We ran DFT (PBEsol) on tetragonal NbP (space group #109) (+1.5% (100) biaxial strain) and found that its lowest optical phonon at the zone centre (negative if imaginary) is 181.9 cm⁻¹.

When trigonal ordered Sn0.25Si0.75O2 (space group #143) (+3% (0001) biaxial strain) is calculated with HSE06@PBE, the calculated band gap is 5.2 eV.

We ran WC on monoclinic HfTaWC3 (space group #15) and found that its density of states within about 0.4 eV of the Fermi level is 0.353 states/eV per atom.

We ran r2SCAN meta-GGA on TaRh3 (space group Pm-3m) (on the lattice of TaCo3) and found that its density of states within about 0.2 eV of the Fermi level is 0.358 states/eV per atom and its mean Fermi velocity is 7.392 10⁵ m/s.